r2SCAN+rVV10 gives the reaction Al(CH3)3(g) → Al(CH3)2* + CH3* (dissociative adsorption) at the two atoms of one dimer (bare Ge and bare Ge) on H/Ge(001)-(2×1), H-covered everywhere but the reaction site (lateral cell area of 2.56 nm²) a new Al-Ge bond length in the product of 2.46 Å and a new C-Ge bond length in the product of 1.98 Å.